Simulation summary

thermal ALD of NbSi2 on Si-terminated NbSi2(10-12) using NbF5 and then SiH2I2, doses: 10 Pa for 2 s then 100 Pa for 10 s, with 5 s purges
functional: a mean-field microkinetic model on optB88-vdW//rev-vdW-DF2 (worse than guessing on published processes)
remark: this model missed its lab check; depends on steps whose barriers are unknown; some by-products' volatility is assumed; saturation is unsure, as dense layers rebuild the surface; no growth of NbSi2, with solid NbI4 favoured; that may be false, as this functional puts deposition too far uphill
net Nb growth per cycle at 100 °C: 0.00 atoms/nm²
net Si growth per cycle at 100 °C: 0.00 atoms/nm²